Calculated properties

r²SCAN predicts that trigonal Ga6N2P3As (space group P3m1) (biaxially strained by +1% in the (0001) plane) has an electronic density of states near the Fermi level (within about 0.4 eV) of 0.047 states/eV per atom, an elastic strain energy of 2.313 meV atom⁻¹ and a mean in-plane stress σ∥ (positive = tensile) of 2.067 GPa.
GGA-PBEsol predicts that orthorhombic TiAgGa (space group Amm2) (remark: doubtful: the average over energy may be far from the value at the Fermi level itself, and can even change the other way) has an electronic density of states near the Fermi level (within about 0.4 eV) of 0.765 states/eV per atom.
r²SCAN predicts that orthorhombic Co3Cu (space group Immm) has an electronic density of states near the Fermi level (within about 0.4 eV) of 0.859 states/eV per atom, a spin polarization around the Fermi energy of -71.06 %, a highest zone-center phonon frequency of the computed cell of 272.0 cm^-1 and a largest local magnetic moment (spin contribution) of 1.992 Bohr magnetons.
GGA-PBEsol predicts that MnPt (space group P4/mmm) has an electronic density of states near the Fermi level (within about 0.4 eV) of 0.632 states/eV per atom, a highest zone-center phonon frequency of the computed cell of 236.4 cm^-1 and a largest local magnetic moment (spin contribution) of 3.497 Bohr magnetons. In the lab, it shows an ordered moment of 4.3 μB (tetragonal, for Mn, 290 K).